Computed values

formula	symmetry	case	method	result
KZrF5	Immm	-	SG4	static dielectric constant κ 9.1
LiLa2O3H	Immm	-	DFT (PBEsol)	lowest optical phonon frequency at Γ (imaginary shown as negative) 98.23 cm-1
CoSi₂WZr	I4̄m2, no. 119	under biaxial strain of +3% in the (110) plane	PBEsol+DMFT	largest paramagnetic-state d-shell local moment at long times 0.708 μ_B; largest instantaneous d-electron local moment 1.554 μ_B; ratio of the quasiparticle effective mass to the band mass 1.583
TaNb2Al9	Fmmm	-	PET-MAD-S 1.6 (machine-learned potential)	bulk elastic modulus 124 GPa